Simulation summary

At the HISS level, HfZrTi2S4Se4 (space group C2/m) (at p = 3 GPa) shows a calculated energy gap of 0.59 eV.